Simulation summary

At the r2SCAN meta-GGA level, Bi3 In5 S12 [No. 12] shows a hole mass (along b) of 1.7 m_e, a hole mass (at 2° from the normal to the ab plane) of 2.5 m_e and a hole mass (at 2° from a) of 12 m_e.
According to r2SCAN+rVV10, C$_{30}$H$_{28}$Cu$_{2}$N$_{6}$O$_{12}$ [No. 2] has a hole mass (at 5° from a) of 6.0 m_e and a hole mass (at 17° from b) of 20 m_e.
According to r2SCAN meta-GGA, Mg2Te2O7 [Cm] has a hole mass (along a) of 0.91 m_e, a hole mass (along b) of 5.1 m_e and a hole mass (normal to the ab plane) of 11 m_e.
At the r2SCAN meta-GGA level, Ac1 F6 H3 [No. 160] shows a hole mass (in the ab plane) of 5.3 m_e and a hole mass (along c) of 8.0 m_e.